Calculated properties

WS2, doped with 10^20.6 cm⁻³ Nb, grown at 850 °C with anion share 0.7
functional: r²SCAN
remark: an upper limit
log10 of the number of compensating elementary charges per cm³: 12